compound; symmetry; method; avg. Bader vol. (Sc) [Å^3]; avg. Bader vol. (Ni) [Å^3]; avg. Bader vol. (Ge) [Å^3]
tetragonal ScNi2Ge2; P4/nmm; r²SCAN; 11.5; 14.2; 16.9